| Compound | Space group | Theory | Remark | Heat of formation [eV atom⁻¹] |
|---|---|---|---|---|
| Sc$_{3}$ZrN$_{4}$ | Cmmm | DFT (PBEsol) | - | -2.09 |
| Ca$_{2}$Pd$_{2}$In | Immm | r²SCAN+rVV10 | doubtful: it includes the strain energy of another functional's geometry | -0.74 |
| Ta$_{2}$W$_{3}$IrAl$_{2}$ | P4mm | DFT (PBEsol) | - | -0.11 |
| SnGe2Pb2 | Imm2 | DFT (PBEsol) | - | 0.22 |
| Sr6SbAs2Br3 | C2/m | PET-OMat-S+D3(BJ) (machine-learned potential) | - | -1.66 |
| Cd$_{5}$ZnSe$_{2}$S$_{2}$Te$_{2}$ | Cm | hybrid DFT (HSE06) | - | -0.71 |
| indium selenoiodide | C2/m | vdW-DF3-opt1 | doubtful: it relaxed to a cell whose proportions differ from the given one's by over 8% | -0.64 |
| In3AlSb4 | Pmm2 | DFT (PBEsol) | - | -0.08 |